{"compound": "O interstitial defect near the interface between SiO₂ and the underlying Si₃N₄", "system": "within amorphous Si₃N₄, 2.9 Å off interface 1, attached to 2 Si in charge state q = +1, to 2 Si in charge state q = -2", "method": "TASK", "remark": "one site in one model; includes a wider rearrangement of the stack; the same calculation in HSE06 missed its lab check", "thermodynamic transition level ε(0/-2) relative to the valence band maximum of amorphous Si₃N₄ [eV]": 2.27}